adsorbate-free Ni(111) surface, ordered monolayer of the amine C10H6F17N (R-NH2 → RNH2*, R = 1H,1H,2H,2H-perfluorodecyl), 1-molecule cell, 2.4 molecules/nm²
functional: optB88-vdW on rev-vdW-DF2 geometries
remark: this kind of calculation missed its lab check; such changes were mostly too negative; noisy by about 0.05 eV
ΔΦ: -1.15 eV

bare Al(111), ordered monolayer of the thiol C11H24OS (R-SH → RS* + ½ H2, R = 11-hydroxyundecyl), 4.84 molecules per nm², 1 per cell
functional: rev-vdW-DF2
remark: this kind of calculation missed its lab check; such changes were mostly too negative; a thicker slab binds a little more weakly
ΔΦ: -0.71 eV

wurtzite ZnO, clean (10-10) surface, ordered monolayer of the phosphonic acid C12H11O3P (R-PO(OH)2 → RPO3H* + H*, R = biphenyl-4-yl, H* on a surface anion), 2-molecule cell, 2.39 molecules/nm²
functional: BEEF-vdW on rev-vdW-DF2 geometries
remark: this kind of calculation missed its lab check; such changes were mostly too negative; protons moved, so the layer isn't quite the equation's product
coating-induced work function change Δφ from the vacuum level shift under flat-band conditions: 0.02 eV

bare rutile GeO2(110), ordered monolayer of the sulfonic acid C8H18O3S (R-SO3H → RSO3* + H*, R = octyl, H* on a surface anion), 4.2 molecules per nm², 3 per cell
functional: rev-vdW-DF2
remark: this kind of calculation missed its lab check; sensitive to the slab's thickness; such changes were mostly too negative; not every molecule is bonded to the surface
coating-induced work function change Δφ from the vacuum level shift under flat-band conditions: -1.71 eV

adsorbate-free Rh(111) surface, ordered monolayer of the alcohol C12H26O (R-OH → RO* + ½ H2, R = dodecyl), 2-molecule cell, 4.6 molecules/nm²
functional: r2SCAN+rVV10 on rev-vdW-DF2 geometries
remark: this kind of calculation missed its lab check; such changes were mostly too negative
ΔΦ: -1.76 eV

bare Ta(110), ordered monolayer of the carboxylic acid C12H24O2 (R-COOH → RCOO* + ½ H2, R = undecyl), 3.72 molecules per nm², 2 per cell
functional: rev-vdW-DF2
remark: this kind of calculation missed its lab check; such changes were mostly too negative; a carboxylate has bent over, and binds through its carbon too
ΔΦ: -1.27 eV

adsorbate-free Au(111) surface, ordered monolayer of the phosphonic acid C10H6F17O3P (R-PO(OH)2 → RPO3* + H2, R = 1H,1H,2H,2H-perfluorodecyl), 1-molecule cell, 3.43 molecules/nm²
functional: rev-vdW-DF2
remark: this kind of calculation missed its lab check; such changes were mostly too negative; without the herringbone reconstruction
ΔΦ: 1.88 eV

bare AlN(10-10) surface, ordered monolayer of the phosphonic acid C6H2F5O3P (R-PO(OH)2 → RPO3H* + H*, R = pentafluorophenyl, H* on a surface anion), 2-molecule cell, 3.24 molecules/nm²
functional: BEEF-vdW on rev-vdW-DF2 geometries
remark: this kind of calculation missed its lab check; such changes were mostly too negative; protons moved, so the layer isn't quite the equation's product
coating-induced work function change Δφ from the vacuum level shift under flat-band conditions: 2.52 eV

bare Pt(111), ordered monolayer of the carboxylic acid C11H5F17O2 (R-COOH → RCOO* + ½ H2, R = 1H,1H,2H,2H-perfluorodecyl), 3 molecules per nm², 1 per cell
functional: r2SCAN+rVV10 on rev-vdW-DF2 geometries
remark: this kind of calculation missed its lab check; such changes were mostly too negative
ΔΦ: -0.04 eV

adsorbate-free Ag(111) surface, ordered monolayer of the carboxylic acid C13H23F3O2 (R-COOH → RCOO* + ½ H2, R = 12,12,12-trifluorododecyl), 2-molecule cell, 3.97 molecules/nm²
functional: optB88-vdW on rev-vdW-DF2 geometries
remark: this kind of calculation missed its lab check; such changes were mostly too negative; noisy by about 0.05 eV
ΔΦ: 1.07 eV

bare Ir(111), ordered monolayer of the phosphonic acid C8H19O3P (R-PO(OH)2 → RPO3* + H2, R = octyl), 3.93 molecules per nm², 1 per cell
functional: BEEF-vdW on rev-vdW-DF2 geometries
remark: this kind of calculation missed its lab check; such changes were mostly too negative
ΔΦ: -1.49 eV

pristine m-ZrO₂(001), ordered monolayer of the carboxylic acid C11H5F17O2 (R-COOH → RCOO* + H*, R = 1H,1H,2H,2H-perfluorodecyl, H* on a surface anion), 1-molecule cell, 3.73 molecules/nm²
functional: r2SCAN+rVV10 on rev-vdW-DF2 geometries
remark: this kind of calculation missed its lab check; such changes were mostly too negative; the surface may rebuild to a lower form; includes a rearrangement of the surface
coating-induced work function change Δφ from the vacuum level shift under flat-band conditions: 0.28 eV

bare NiAl(110), ordered monolayer of the sulfonic acid C6H6O3S (R-SO3H → RSO3* + ½ H2, R = phenyl), 3.46 molecules per nm², 2 per cell
functional: optB88-vdW on rev-vdW-DF2 geometries
remark: this kind of calculation missed its lab check; such changes were mostly too negative; noisy by about 0.05 eV
ΔΦ: -1.25 eV